First-principles data

CuPuH₂Cl₈ [P1̄] | r2SCAN+rVV10 | site moments (Cu): -0.58 μB | site moments (Pu): 3.87 μB
CrMnFe2N [P4/mmm] | r²SCAN | site moments (Cr): -2.49 μB | site moments (Mn): 3.66 μB | site moments (Fe): 2.26 μB | site moments (N): 0.12 μB
Tl₂ScPaTe₄ [P2/m] | r2SCAN+rVV10 | site moments (Sc): 0.20 μB | site moments (Pa): 1.34 μB
Ni₄PtZn [Cmmm] | r²SCAN | site moments (Pt): 0.13 μB | site moments (Zn): -0.03 μB
K₂MnAuBr₆ [I4/m] | r2SCAN+U+rVV10 | site moments (Mn): 4.39 μB | site moments (Au): -0.33 μB
EuNpO₃ [Pnma] | r2SCAN+U | site moments (Eu): 6.61 μB | site moments (Np): 2.73 μB
Sr₂MnNpO₆ [P2₁/c] | r2SCAN+U | site moments (Mn): 4.10 μB | site moments (Np): 1.29 μB
Cs₃SrCr₂Cl₉ [C2] | r2SCAN+U+rVV10 | site moments (Cr): 3.45 μB